DFT results

SrCa3LaYHf8Cu3Te6 in I4/mmm, tetragonal / DFT-r2SCAN / theoretical density 7.82 g/cm^3 / E_compound − E_competing phases 35 meV per atom / cohesive energy per atom 5.01 eV per atom / density of states at the Fermi energy 0.35 per eV per atom
Ni2ZnSi3 in R3m, rhombohedral, (11-20) surface, without spin polarization / DFT-r2SCAN / γ_surf 1.54 J/m^2
MgCdSn2As4 in I-4, (211) surface / r²SCAN+rVV10 / γ_surf 0.80 J/m^2
CsTa28Nb16Sb8 in P4/mmm / DFT-r2SCAN / theoretical density 10.91 g/cm^3 / cohesive energy per atom 6.64 eV per atom / density of states at the Fermi energy 0.955 per eV per atom
Cu2SiSe3 in Cc / DFT-r2SCAN / cell volume per atom 20.6 Å³/atom
KW19N30 in Amm2, orthorhombic / DFT-r2SCAN / theoretical density 11.14 g/cm^3 / E_compound − E_competing phases 111 meV per atom / cohesive energy per atom 6.37 eV per atom / density of states at the Fermi energy 0.22 per eV per atom
Cs24Sn7As2Te23 in P1, (100) surface / DFT-r2SCAN / γ_surf 0.19 J/m^2
HfTi2 in P6/mmm, hexagonal / DFT-r2SCAN / largest site-resolved magnetic moment 0.71 Bohr magnetons / net magnetization 0.00 T / Fermi-level spin polarization magnitude 0.00 % / energy by which FM order is favored over the best competing order -16 meV per magnetic atom
Si3As in P-3m1, trigonal / DFT-HSE06 / calculated lowest direct bandgap 1.61 eV / calculated band gap in the presence of spin-orbit coupling 0.88 eV
Nb7Pd4Pt12Au4 in C2/m, monoclinic / DFT-r2SCAN / bulk modulus 230 GPa
Ce4FeCo3Si4 in P-42m, (001) surface / RPBE / E_ads(N) from RPBE -1.16 eV
TaNb in Cmmm, orthorhombic, (100) surface / DFT-r2SCAN / γ_surf 2.54 J/m^2
PbBi4Si5O18 in Pm, (010) surface, slab: large / the study of adsorption in HSE06+D4 (starting from r²SCAN's structures) / E_ads of OH (HSE06+D4) 2.32 eV
Li9Ir8Al19 in P-31m, (10-10) surface / DFT-r2SCAN / γ_surf 1.43 J/m^2
Ba7Ge2S6 in Imm2, orthorhombic / r²SCANh / calculated lowest direct bandgap 1.89 eV / calculated band gap in the presence of spin-orbit coupling 1.57 eV / theoretical density 4.33 g/cm^3 / E_compound − E_competing phases 81 meV per atom
Tm2RuAl in P4/mmm, (103) surface / DFT-r2SCAN / γ_surf 1.50 J/m^2